First-principles data

PdCd15Te15(010) (Pc) by learned potential, on a structure that it relaxed and DFT didn't → MLIP adsorption energy of O (MLIP-relaxed structure, no DFT relaxation) 1.90 eV, MLIP adsorption energy of S (MLIP-relaxed structure, no DFT relaxation) 0.56 eV, ΔE_O* − ΔE_S* (ML potential, geometry relaxed by the same potential and not by DFT) 1.34 eV